At the EV93 level, Bi substituting for Ca in CaCrF6 (R-3) (1 in 4) (remark: doubtful: the moment doesn't fit the electron count, so bands are partly filled on this k-mesh) shows a net spin moment of the cell of 4.74 μB and a largest spin moment on one atom of 2.190 μB.
At the PBEsol+DMFT level, Co2 Hf3 Nb1 (P4/mmm) shows a largest lasting moment of a d shell in the paramagnet of 0.266 μB, a largest instantaneous moment of a d shell of 1.756 μB and a mass enhancement of the quasiparticles of 1.258.
At the r2SCAN meta-GGA level, neutral antisite vanadium on the I sublattice (next to 1 Cd and 2 V) in a sheet of Cd1 I4 V1 (36-atom host supercell) (remark: doubtful: the run may have ended in a false, metastable or unconverged electronic or spin state) shows a height between the outermost atoms of 3.595 Å, a mean outward shift of the defect site's first shell of neighbours of -0.442 Å and a largest shift of a host atom of 1.410 Å.
At the r2SCAN meta-GGA level, the point defect Re_Cd in stannite-type Cu₂CdGeTe₄ (on 1 of 4 sublattice sites) (remark: doubtful) shows a largest spin moment on one atom of 0.483 μB.
According to r2SCAN meta-GGA, HfPt3Pd4 (Immm) has a lattice constant a of 3.941 Å, a lattice constant b of 4.015 Å, a lattice constant c of 15.71 Å, a density of 15.88 g/cm³, a mean distance to the nearest neighbour of 2.771 Å and a shortest distance between two atoms of 2.763 Å.
According to MS-PBEl, Mo12 Pb3 Rh1 (Fm3̄) has a density of states within about 0.4 eV of the Fermi level of 0.733 states/eV per atom.
According to DFT (PBEsol), Fe1 Ni6 (I4/mmm) has an elastic constant C13 of 178.8 GPa, an elastic constant C33 of 322.9 GPa, an elastic constant C44 of 147.5 GPa, a largest spin moment on one atom of 2.553 μB, a Poisson's ratio (Hill average) of 0.293 and a longitudinal speed of sound in a polycrystal of 6.282 km/s.
According to LDA+U, a (112̄0)-oriented surface of O3-sodium cobalt oxide (R3̄m) (5.8 Å thick film) has a net magnetic moment of 1.00 μB/atom.
At the PBEsol+DMFT level, a (010)-oriented surface of Fe1 Si2 Zr2 (C2/m) (7.7 Å thick film) shows a largest lasting moment of a d shell in the paramagnet of 1.938 μB and a largest instantaneous moment of a d shell of 2.326 μB.
According to CHGNet 0.3.0 (machine-learned potential), the (110) surface of Cs2RbFeF6 (Fm-3m) (9.7 Å film) has a surface energy of 0.26 J/m2.
At the r2SCAN meta-GGA level, Au substituting for Pt (9-fold site) in HfPtAl (P-62c) (1 in 12) shows a lattice constant a of 7.105 Å, a lattice constant c of 7.175 Å, a mean distance from the doped site to its 9 nearest neighbours of 2.710 Å and a change in volume per atom of 0.313 %.
According to optB88-vdW, the point defect Ga_V in rutile vanadium dioxide (P4₂/mnm) (on 1 of 8 sublattice sites) has a density of states within about 0.4 eV of the Fermi level of 0.467 states/eV per atom, a spin polarisation near the Fermi level of 78.14 %, a net spin moment of the cell of 5.997 μB and a largest spin moment on one atom of 1.200 μB.